Calculated properties

crystal & case & method & remark & result \\
\hline
free-standing HfO$_2$ slab (parent phase: polar orthorhombic Pca21, orientation: (111), cation layers: 5) & polar axis c, with 1 × (O replaced by N on the positive face and H⁺ added on the negative face) per 45 Å² cell & r²SCAN+rVV10 & not checked against measurements & change from the bulk in the spacing between cation layers 1 and 2 (counted from the polarization's positive face) -1.1 %; change from the bulk in the spacing between cation layers 2 and 3 (counted from the polarization's positive face) 0.1 %; change from the bulk in the spacing between cation layers 3 and 4 (counted from the polarization's positive face) 0.2 % \\
a free-standing (010) film of 8 cation layers cut from non-polar orthorhombic (Pbcn) ZrO2 & indexed on a 5.0 × 5.6 × 5.2 Å cell, bare & r²SCAN+rVV10 & this method missed its lab check; the Pbcn crystal isn't quite a minimum; it may have no barrier to the lower form; only metastable & change from the bulk in the spacing between cation layers 1 and 2 (counted from the surface, mean of both faces) 0.9 %; change from the bulk in the spacing between cation layers 2 and 3 (counted from the surface, mean of both faces) 0.6 %; change from the bulk in the spacing between cation layers 3 and 4 (counted from the surface, mean of both faces) 0.6 %; change from the bulk in the spacing between cation layers 4 and 5 (counted from the surface, mean of both faces) 0.6 % \\